optB88-vdW gives RhLa<sub>2</sub>CaBa (space group P4/mmm) an elastic modulus C<sub>33</sub> of 65.90 GPa, an elastic modulus C<sub>44</sub> of 13.85 GPa, a ν<sub>H</sub> of 0.305, an isotropic aggregate V<sub>P</sub> of 3.526 km s⁻¹, a transverse wave speed c<sub>T</sub> in a polycrystalline solid of 1.867 km s⁻¹ and a Debye characteristic temperature from elastic data of 186.1 K. GGA-PBEsol predicts that AuPdV<sub>2</sub>S<sub>4</sub> (space group P-3m1) has a DOS within ~0.2 eV of E<sub>F</sub> of 0.377 states/eV per atom, an arithmetic mean of the Voigt and Reuss shear moduli of 58.89 GPa, an E<sub>Hill</sub> of 153.2 GPa, an elastic modulus C<sub>11</sub> of 181.9 GPa, an elastic modulus C<sub>12</sub> of 56.03 GPa and an elastic modulus C<sub>13</sub> of 80.33 GPa.